Computed values

- Sr2Zn2As3 [C2/m]: r2SCAN shear modulus 37 GPa, Young's modulus 90 GPa